Calculated properties

[MACE-MPA-0+D3(BJ) (machine-learned potential)] SnGeHfO6 (space group P312): E_f = -2.4 eV atom⁻¹
[HSE06] La3As2Bi (space group P-3m1): E_f = -1.6 eV atom⁻¹
[r2SCAN] Sn2Pb2CdTe5 (space group Imm2): E_f = -0.4 eV atom⁻¹
[r2SCAN] ZrMo2C (space group Cmmm): E_f = -0.2 eV atom⁻¹
[PET-OMAD-S (machine-learned potential)] NbTiC2 (space group Pmmn): E_f = -0.8 eV atom⁻¹
[AM05] HfSiC2 (space group Cm) (remark: doubtful: it includes the strain energy of another functional's geometry): E_f = 0.0 eV atom⁻¹
[PBEsol] ErAlO3 (erbium aluminate) (space group R-3c): E_f = -3.3 eV atom⁻¹
[AM05] Pd2B (space group C2/m) (remark: doubtful: it includes the strain energy of another functional's geometry): E_f = -0.2 eV atom⁻¹